Computed values

Task: estimate the r2SCAN meta-GGA result for triclinic Cu₅Pt₆ [P1, No. 1].
Answer: r2SCAN-calculated carbon adsorption energy ΔE_C 1.899 eV, CH₃ adsorption energy (r2SCAN) 0.28 eV and r²SCAN adsorption energy difference ΔE_C − ΔE_CH₃ 1.62 eV

Task: estimate the rev-vdW-DF2 result for chalcopyrite As₂BeSn [I4̄2d, No. 122].
Answer: net magnetization 0.00 μ_B/atom